DFT results

We ran PBEsol on rock-salt GeSe [Fm-3m] and found that its ρ is 5.851 g/cm3, its mean nearest-neighbour distance is 2.781 Å, its a is 5.563 Å and its average of the 6 shortest interatomic distances from the Ge site is 2.781 Å. Experimentally, it has a = 5.73 Å (high-temperature cubic B1). Experimentally, GeSe (orthorhombic, Pnma) has a density of 5.529 g/cm³.

When hcp rhenium [No. 194] (uniaxial [11̄00] strain of +1.6%, laterally clamped) is calculated with PBE, the mean nearest-neighbour distance is 2.760 Å, the minimum distance from Re to its nearest neighbors is 2.760 Å and the largest Re–ligand distance in the first coordination shell is 2.806 Å.

When lithium formate monohydrate (LiCH₃O₃) is calculated with r2SCAN+rVV10 (remark: doubtful), the hole effective mass (harmonic mean over directions) is 5.998 m_0.

When InGaAsSb [No. 25] (+1.2% uniaxial deformation along [100]) is calculated with PBE, the volume per atom is 30.0 A^3/atom.

We ran PBEsol on AgIn₃ [No. 139] (+2% (001) biaxial strain) and found that its theoretical bandgap is 0.00 eV.

We ran WC on Sn₃GeSi₂N₈ [No. 5] (uniaxial [010] strain of +1.6%, laterally clamped) and found that its hole effective mass (harmonic mean over directions) is 1.572 m_0.

When sinoite (disilicon dinitride oxide) (+1.2% uniaxial deformation along [100]) is calculated with LDA (remark: without LO-TO splitting), the maximum zone-center phonon frequency (no LO-TO splitting) is 1061 1/cm.

When GeSi₁₄C [No. 156] (+1.6% uniaxial deformation along [112̄0]) is calculated with GFN1-xTB (tight binding) (remark: doubtful: the cells may differ in a second way, such as a distortion that only some of them made, so their differences needn't come from the stated change), the volume per atom is 20.8 A^3/atom.